At the GGA-PBEsol level, a (10-10)-oriented surface of CmCl<sub>3</sub> [P6<sub>3</sub>/m] (19.1 Å film) shows a CBM depth below vacuum of 4.97 eV. According to HSE06, the (100) surface of CdHg4Te5 [Imm2] (6.9 Å film) (remark: doubtful: the cells may differ in a second way, such as a distortion that only some of them made, so their differences needn't come from the stated change) has a CBM depth below vacuum of 3.86 eV. At the HSEsol level, a sheet of Tl2ReBr6 [C2/m] (1 layer) (remark: not the ground state) shows a CBM depth below vacuum of 4.40 eV. At the WC level, a (100)-oriented surface of Sr<sub>3</sub>AsBi [Pmmn] (9.6 Å film) shows a CBM depth below vacuum of 3.50 eV. At the optPBE-vdW level, a neutral Pt-on-Hf antisite defect (site 1 of 2) in a sheet of PtHf<sub>3</sub>S<sub>8</sub> (36-atom cell) shows a CBM depth below vacuum of 5.13 eV. At the LDA level, the (100) surface of InAl4N5 [I-4] (7.1 Å film) shows a CBM depth below vacuum of 5.50 eV. According to MS0, a two-dimensional (2D) nanosheet of RhClI<sub>2</sub> [C2/m] (1 layer) has a CBM depth below vacuum of 4.17 eV. At the GGA-PBEsol level, the (100) surface of Mg2AgAlSe4 [I-42m] (5.9 Å film) shows a CBM depth below vacuum of 4.41 eV. At the HSE06 level, the (001) surface of rock-salt SrS [Fm-3m] (17.9 Å film) shows a CBM depth below vacuum of 1.68 eV. According to HSE06, a (100)-oriented surface of MnBaAs<sub>2</sub>O<sub>8</sub> [C2/m] (12.1 Å film) (remark: not the ground state) has a CBM depth below vacuum of 5.41 eV. At the HISS+SOC level, a (100)-oriented surface of BiAlO<sub>4</sub> [Cmmm] (6.5 Å film) shows a CBM depth below vacuum of 7.83 eV. At the GGA-PBEsol level, a (11-20)-oriented surface of NaGeBiTe<sub>3</sub> [P3m1] (10.8 Å film) shows a CBM depth below vacuum of 3.92 eV. According to r²SCAN, a (11-20)-oriented surface of Mg<sub>2</sub>CaAsSb [P3m1] (9.0 Å film) has a CBM depth below vacuum of 2.94 eV. At the r²SCAN+D3(BJ)-ATM level, the (110) surface of NaO [Cmce] (8.6 Å film) shows a CBM depth below vacuum of 0.92 eV. At the HSE06 level, a (110)-oriented surface of CuKH<sub>2</sub> [C2/m] (16.6 Å film) shows a CBM depth below vacuum of 1.21 eV. At the HISS+SOC level, a (11-20)-oriented surface of BiKSeTe [R3m] (10.9 Å film) shows a CBM depth below vacuum of 3.63 eV.